Computed values

r²SCAN-D4//ωB97X-D3(BJ) run on gas-phase dissociation Nb(NtBu)(OH)3 → Nb(OH)3 + NtBu (remark: not checked against measurements; a ground state's spin is unsure) finished: dissociation energy at 0 K = 5.86 eV
transition-state theory on rev-vdW-DF2//r²SCAN+rVV10 (no better than guessing on published processes) run on bare W(110) versus hydroxylated monoclinic ZrO2(-111), with 4.5 bridging OH per nm², initial uptake of tetrakis(dimethylamido)hafnium after the inhibitor trimethoxy(propyl)silane (100 Pa; a full layer wherever it stays), precursor at 10 Pa (remark: this method missed its lab check on sticking probabilities; first steps on ideal surfaces, not a film's selectivity; this approach missed its lab check on selectivity; uptake on ZrO2 may be too low) finished: log10 of the uptake selectivity for W(110) over ZrO2 (ratio of rates) at 150 °C = 35.3
ωB97M-V//ωB97X-D3(BJ) run on breakup of the free negative ion Rh(O2CH)⁻ into separated Rh and O2CH⁻ fragments (remark: not checked against measurements; a ground state's spin is unsure; an atom's spin-orbit lowering may be too small) finished: D(0 K) = 1.36 eV
rev-vdW-DF2 run on the reaction WCl2* + H* → WCl* + HCl* on Si-terminated tetragonal WSi2(112) finished: W-Cl bond length in the transition state (breaking bond) = 3.29 angstrom, chlorine-hydrogen distance in the activated complex (bond being formed) = 1.35 angstrom, abs(ν_imag) at the TS, rigid slab = 47 1/cm, net adsorbate charge at the transition state from Bader analysis = -0.11 e, ΔE_ZPE‡ for the forward reaction = -0.03 eV
DD-PBE0 on HSE06 geometries run on rutile (titanium(IV) oxide), hydrogen interstitial (H_{i}), charge 0, spin 1/2, about C1 symmetry, nucleus: Ti with 6 O at 1.90 to 2.01 Å, 3.56 Å from the atom with the most spin finished: ∫(ρ↑ − ρ↓) dV over the atom's Voronoi cell = 0.024 electrons
LAK on r²SCAN geometries run on amorphous oxide with a metal composition of In:Ga:Zn = 2:1:3, O atom (bonded to 3 In; to 4 In without the defect; 2.44 Å from the defect) at interstitial H (charge -1; as H on metal; nearest metals In at 1.8 Å, In at 2.5 Å, In at 2.9 Å, In at 3.2 Å and Zn at 3.3 Å) (remark: such values missed their lab check; a learned potential made the glass; usually not the lowest form at this charge) finished: ¹⁷O quadrupolar coupling constant C_Q = 4.89 MHz
r²SCAN+rVV10 run on β-Si3N4(0001) with 6.0 NH2 and 6.0 NH per nm², gain peak (mostly the bend of NH bonded to two Si; the lower in wavenumber of 2 such) in the infrared difference spectrum (after less before, reacting groups only, field normal to the surface, 20 cm-1 line width) of the step N-H* + Si(nPr)Cl3 → N-Si(nPr)Cl2* + HCl, 1.5 nm² cell (remark: such values missed their lab check in r2SCAN+rVV10; the product may have lower forms) finished: harmonic vibrational frequency = 1177 1/cm
r²SCAN run on O2_i molecule in a-In-Ga-Zn-O at an In:Ga:Zn atomic ratio of 2:3:1, charge 0, as a triplet O2 molecule, with O bonded to In at 2.53 Å, and O bonded to no metal (remark: a learned potential made the glass) finished: bond distance R_O–O = 1.208 angstrom, highest harmonic wavenumber of the defect with the host atoms frozen = 1562 1/cm, average Bader charge of those O atoms = -0.05 e